otherwise clean GaAs(110), reaction AsH2C(CH3)3(g) + Cl* → AsHC(CH3)3* + HCl(g) (exchange with a surface group; the molecule's H atom bonds to the surface group's Cl atom, and the rest of the molecule stays on the surface) at a surface Ga atom, a neighbouring As bears H, 1.35 nm² cell / r²SCAN+rVV10 / change in zero-point energy on adsorption, before reaction: 0.02 eV / zero-point vibrational contribution to the energy of reaction, from isolated reactants to isolated products: -0.06 eV